Calculated properties

compound; case; functional; workfunction [eV]
PdNiGeSi; (100) slab, about 8 Å thick (on the ordered crystal's own axes), with Zr for the outermost Ge; DFT-PBEsol; 4.0